Compound; Space group; System; Theory; Remark; Result
F1 Ga1 S1; -; I_S center in a sheet, on 1 of 12 sublattice sites; hybrid DFT (HSE06); doubtful; total spin magnetic moment of the cell 1 μ_B
Si8CGe7; Pm; -; GFN1-xTB (tight binding); -; D(E) averaged from about 0.4 eV below to about 0.4 eV above E_F 0.122 states/eV per atom
lead tin selenide Pb3SnSe4; -; (110) thin film, ~12 Å slab cut parallel to {100} of the cubic parent structure, with Zn occupying the outermost Sn sites; DFT-PBEsol; -; calculated band gap 0.55 eV
intermetallic Sr2RuGa6; #147; In_Ga center, on 1 of 18 sublattice sites; DFT (r2SCAN); -; substitution energy 0.21 eV
Ga3AlSe4; P63mc; neutral Ga vacancy (site 2 of 3), 48-atom cell; HSE06+D3(BJ); -; "calculated largest energy gap near the Fermi level 0.719 eV; calculated gap between the highest occupied and lowest unoccupied levels 0.000 eV"
Ag2 Se1 Te2; #2; S_Te center, on 1 of 14 sublattice sites; hybrid DFT (HSE06); doubtful: it includes the strain energy of another functional's geometry; substitution energy 0.10 eV
rubidium calcium vanadium chloride RbCaVCl6; #149; -; Hartree-Fock; doubtful; calculated largest energy gap near the Fermi level 13.13 eV
scandium nickel phosphide ScNi6P4; #187; V_Ni^{0} center (11-fold site), calculated in a cell of 33 atoms; optB88-vdW; -; D(E) averaged from about 0.4 eV below to about 0.4 eV above E_F 0.539 states/eV per atom
intermetallic MnAl; #221; vanadium-on-manganese substitution, on 1 of 16 sublattice sites; PBEsol+DMFT; -; "largest screened d-shell local moment in the paramagnetic phase 2.572 μ_B; highest instantaneous on-site magnetic moment of the d electrons 2.964 μ_B"
Br3 Cl1 Ge1 Rb2; #71; (100) surface plane, 10.3 Å thick; PBEsol+D3(BJ); -; electron affinity (EA) 3.12 eV
CsTlBr2; R-3m; -; DSH; -; "calculated largest energy gap near the Fermi level 5.456 eV; calculated gap between the highest occupied and lowest unoccupied levels 5.456 eV"
hexagonal VB2; -; (10-11) surface plane, 3.9 Å thick; PBEsol+DMFT; -; "largest screened d-shell local moment in the paramagnetic phase 0.091 μ_B; highest instantaneous on-site magnetic moment of the d electrons 1.797 μ_B; quasiparticle mass renormalization 1.180"